Simulation summary

crystal & symmetry & method & θD from elastic constants [K] \\
\hline
rhombohedral HfZr3Se4H8 & R3m, No. 160 & PET-OMAD-S (machine-learned potential) & 529.9 \\